Calculated properties

Crystal  Case  Method  Remark  Result
Si(110), with one H on each top Si atom  surface Si atom (bonded to H and 2 Si, and to O of the adsorbate; 1.4 Å above the adsorbate-free surface's top heavy atom) beside reacted RuO4 (split into HO3Ru (with H from the slab, on Si) and O (on Si)), coverage 0.80 per nm²  HSE06 ΔSCF on r2SCAN+rVV10 geometries  its lab check passed, but had no case like this; other products may be lower  binding energy E<sub>b</sub> of the silicon 2p3/2 level with respect to the vacuum level of the surface without adsorbates (calibrated to one measured line) 104.06 eV; silicon 2p3/2 core-electron binding energy shift (ΔCEBE) from the same level in the substrate 0.10 eV
α-cristobalite SiO2(101) with 4.9 OCH3 per nm²  Si atom (in C3H9Si; bonded to 3 C, and to O of the surface) of reacted SiMe3(NMe2) (split into C3H9Si (on O) and C3H9N (with CH3 from the slab, with no bond to the surface)), coverage 0.61 per nm²  HSE06 ΔSCF on r2SCAN+rVV10 geometries  its lab check passed, but had no case like this; other products may be lower  binding energy E<sub>b</sub> of the silicon 2p3/2 level with respect to the vacuum level of the surface without adsorbates (calibrated to one measured line) 105.55 eV; silicon 2p3/2 core-electron binding energy shift (ΔCEBE) from the same level in the substrate -2.07 eV
adsorbate-free Ge(100) with buckled Ge-Ge dimers in a p(2×2) arrangement  Si atom (in Cl3Si; bonded to 3 Cl, and to Ge of the surface) of the adsorbed product of the step SiCl3* → SiCl2* + Cl* (earlier: Si2Cl6 dissociates at its bond to SiCl3; SiCl3 = trichlorosilyl), adsorbed at an areal density of 0.78/nm²  r2SCAN ΔSCF on r2SCAN+rVV10 geometries  its lab check passed, but had no case like this; the product may have lower forms  binding energy E<sub>b</sub> of the silicon 2p3/2 level with respect to the vacuum level of the surface without adsorbates (calibrated to one measured line) 107.04 eV
pristine (-111) facet of m-HfO<sub>2</sub>  Si atom (bonded to H and 3 N, and to O of the surface) of intact adsorbed SiH(NMe2)3, adsorbed at an areal density of 0.76/nm²  HSE06 ΔSCF on r2SCAN+rVV10 geometries  its lab check passed, but had no case like this  binding energy E<sub>b</sub> of the silicon 2p3/2 level with respect to the vacuum level of the surface without adsorbates (calibrated to one measured line) 107.05 eV
β-Si<sub>3</sub>N<sub>4</sub>(0001) (6.0 NH<sub>2</sub>/nm², 6.0 NH/nm²)  Si atom (in a molecule with no bond to the surface; bonded to 3 O and C) of intact adsorbed Si(nPr)(OMe)3, adsorbed at an areal density of 0.67/nm²  HSE06 ΔSCF on r2SCAN+rVV10 geometries  its lab check passed, but had no case like this  binding energy E<sub>b</sub> of the silicon 2p3/2 level with respect to the vacuum level of the surface without adsorbates (calibrated to one measured line) 106.68 eV; silicon 2p3/2 core-electron binding energy shift (ΔCEBE) from the same level in the substrate 2.00 eV
clean C54-TiSi<sub>2</sub>(001)  surface Si atom (bonded to 2 Si and 4 Ti, and to C of the adsorbate; 0.1 Å above the adsorbate-free surface's top heavy atom) beside intact adsorbed CF3, adsorbed at an areal density of 0.64/nm²  RPBE ΔSCF on r2SCAN+rVV10 geometries  its lab check passed, but had no case like this; the thin slab distorts; the surface is metastable, as it has a lower form  E<sub>B</sub>(Si 2p3/2) (E<sub>F</sub> = 0, calibrated to one experimental line) 99.54 eV; silicon 2p3/2 core-electron binding energy shift (ΔCEBE) from the same level in the substrate 0.47 eV
TiN(111), with a full layer of NH in the places of the next N  Si atom (in Cl3Si; bonded to 3 Cl, and to N of the surface) of the adsorbed product of the step N-H* + SiCl4 → N-SiCl3* + HCl, coverage 1.08 per nm²  r2SCAN ΔSCF on r2SCAN+rVV10 geometries  its lab check passed, but had no case like this; an idealized termination; the product may have lower forms  E<sub>B</sub>(Si 2p3/2) (E<sub>F</sub> = 0, calibrated to one experimental line) 102.95 eV
wurtzite (B4) ZnO with a bare (10-10) surface  Si atom (in C4H12NSi; bonded to 2 H and N, and to O of the surface) of the adsorbed product of the step SiH2(NEt2)2 → SiH2(NEt2)* + NEt2*, adsorbed at an areal density of 0.75/nm²  HSE06 ΔSCF on r2SCAN+rVV10 geometries  its lab check passed, but had no case like this; the product may have lower forms  binding energy E<sub>b</sub> of the silicon 2p3/2 level with respect to the vacuum level of the surface without adsorbates (calibrated to one measured line) 107.00 eV
Ir(111), with a quarter layer of O in fcc hollows (2×2)  Si atom (in C2H7NSi; bonded to H and N, and to O and Ir of the surface) of reacted SiH3(NMe2) (split into C2H7NSi (on Ir and O), H (on Ir) and OH (with O from the slab, with no bond to the surface)), coverage 0.98 per nm²  r2SCAN ΔSCF on r2SCAN+rVV10 geometries  its lab check passed, but had no case like this; other products may be lower  E<sub>B</sub>(Si 2p3/2) (E<sub>F</sub> = 0, calibrated to one experimental line) 100.25 eV
hydroxylated monoclinic ZrO<sub>2</sub>(-111) surface (4.5 bridging OH/nm²)  Si atom (bonded to 3 H and Si) of intact adsorbed Si2H6, adsorbed at an areal density of 0.75/nm²  r2SCAN ΔSCF on r2SCAN+rVV10 geometries  its lab check passed, but had no case like this; a bond of the surface opens  binding energy E<sub>b</sub> of the silicon 2p3/2 level with respect to the vacuum level of the surface without adsorbates (calibrated to one measured line) 104.20 eV
bare NiSi(010), in the setting Pnma, whose b is the shortest axis  surface Si atom (bonded to 4 Ni and Si, and to S of the adsorbate; 0.1 Å above the adsorbate-free surface's top heavy atom; one of 2 alike) beside intact adsorbed SF4, coverage 0.89 per nm²  PBEsol ΔSCF on r2SCAN+rVV10 geometries  its lab check passed, but had no case like this; the thin slab distorts; the surface is metastable, as it has a lower form; at best metastable, as a reacted form is lower  E<sub>B</sub>(Si 2p3/2) (E<sub>F</sub> = 0, calibrated to one experimental line) 99.43 eV; silicon 2p3/2 core-electron binding energy shift (ΔCEBE) from the same level in the substrate -0.34 eV
(001)-oriented anatase TiO<sub>2</sub> after surface hydroxylation (4.7 × 10¹⁴ terminal OH groups/cm²)  Si atom (in H2ISi; bonded to 2 H and I, and to O of the surface) of reacted SiH2I2 (split into H2ISi (on O) and I (on Ti)), adsorbed at an areal density of 0.78/nm²  r2SCAN ΔSCF on r2SCAN+rVV10 geometries  its lab check passed, but had no case like this; the real surface's full reconstruction is left out; other products may be lower  binding energy E<sub>b</sub> of the silicon 2p3/2 level with respect to the vacuum level of the surface without adsorbates (calibrated to one measured line) 106.74 eV
Si<sub>0.5</sub>Ge<sub>0.5</sub>(100)-p(2×2) (clean, asymmetric-dimer model)  surface Si atom (bonded to Si and Ge, and to 2 O of the adsorbate; 0.4 Å below the adsorbate-free surface's top heavy atom) beside reacted H2O2 (split into OH (on Ge and Si) and OH (on Si)), adsorbed at an areal density of 0.82/nm²  r2SCAN ΔSCF on r2SCAN+rVV10 geometries  one random arrangement of the alloy; other products may be lower  binding energy E<sub>b</sub> of the silicon 2p3/2 level with respect to the vacuum level of the surface without adsorbates (calibrated to one measured line) 106.02 eV; silicon 2p3/2 core-electron binding energy shift (ΔCEBE) from the same level in the substrate 1.81 eV; initial-state contribution to the substrate-referenced silicon 2p3/2 binding-energy shift 1.08 eV; ΔBE_final(Si 2p3/2) vs. substrate peak 0.73 eV
bare Mo(110)  Si atom (bonded to 2 H and 2 N, and to 4 Mo of the surface) of intact adsorbed SiH2(NHtBu)2, coverage 0.65 per nm²  r2SCAN ΔSCF on r2SCAN+rVV10 geometries  its lab check passed, but had no case like this; at best metastable, as a reacted form is lower  E<sub>B</sub>(Si 2p3/2) (E<sub>F</sub> = 0, calibrated to one experimental line) 100.82 eV
bare CoSi<sub>2</sub>(111) slab whose topmost trilayer is Si–Co–Si  surface Si atom (bonded to 3 Co and 2 Si, and to Cl of the adsorbate; level with the adsorbate-free surface's top heavy atom) beside reacted GaCl3 (split into Cl2Ga (on Co and Si) and Cl (on Co and Si)), adsorbed at an areal density of 0.91/nm²  PBEsol ΔSCF on r2SCAN+rVV10 geometries  its lab check passed, but had no case like this; other products may be lower  E<sub>B</sub>(Si 2p3/2) (E<sub>F</sub> = 0, calibrated to one experimental line) 99.84 eV; silicon 2p3/2 core-electron binding energy shift (ΔCEBE) from the same level in the substrate 0.26 eV
adsorbate-free Cu(100)  Si atom (in H8NSi3; bonded to 3 H and N) of reacted trisilylamine (split into H8NSi3 (on Cu) and H (on Cu)), adsorbed at an areal density of 0.99/nm²  RPBE ΔSCF on r2SCAN+rVV10 geometries  its lab check passed, but had no case like this; other products may be lower  E<sub>B</sub>(Si 2p3/2) (E<sub>F</sub> = 0, calibrated to one experimental line) 101.06 eV
hydroxyl-terminated bixbyite Y<sub>2</sub>O<sub>3</sub>(111) with 3.1 bridging OH groups per square nanometer  Si atom (in C3H9Si; bonded to 3 C, and to O of the surface) of reacted SiMe3Cl (split into C3H9Si (on O) and Cl (on Y)), adsorbed at an areal density of 0.52/nm²  HSE06 ΔSCF on r2SCAN+rVV10 geometries  its lab check passed, but had no case like this; other products may be lower  binding energy E<sub>b</sub> of the silicon 2p3/2 level with respect to the vacuum level of the surface without adsorbates (calibrated to one measured line) 104.66 eV
adsorbate-free Pt(111)  Si atom (in C3H9Si; bonded to 3 C, and to Pt of the surface) of reacted SiHMe3 (split into C3H9Si (on Pt) and H (on Pt)), adsorbed at an areal density of 0.94/nm²  PBEsol ΔSCF on r2SCAN+rVV10 geometries  its lab check passed, but had no case like this; other products may be lower  E<sub>B</sub>(Si 2p3/2) (E<sub>F</sub> = 0, calibrated to one experimental line) 99.17 eV